Within HSE06 hybrid DFT, PbSnTe2 in P4/mmm, No. 123 is found to have a calculated min. direct gap of 0.28 eV.
Within HSE06+D3, CoCrF7 in C2/m, No. 12 is found to have a calculated min. direct gap of 3.02 eV, a mass density of 3.58 g/cm3 and an energy relative to competing phases of 34 meV per atom.